Simulation summary

* InGaZnO4 (amorphous, quench rate = 270 K/ps), O atom (bonded to 1 Ga and 2 Zn; 3.80 Å from the defect) at an O vacancy holding two H (charge +2; as one H on metal and a hydroxyl; the missing O was bonded to 1 In, 1 Ga and 2 Zn; nearest metals Ga at 1.8 Å, Zn at 2.1 Å, In at 2.3 Å, Zn at 2.5 Å and Zn at 3.3 Å): r²SCAN (remark: not checked against measurements; a learned potential made the glass; without the cell's charged background, about 0.2 eV higher per unit of positive charge; with the core hole its sign may differ) initial-state O 1s core-level binding energy shift relative to the O average in the defect-free film 0.21 eV, initial-state chemical shift of the O 1s XPS binding energy from the same atom's defect-free value -0.08 eV